{"compound": "Ru2PdNiSiGe3", "space_group": "No. 8", "method": "HSE12s", "calculated energy band gap [eV]": 0.00}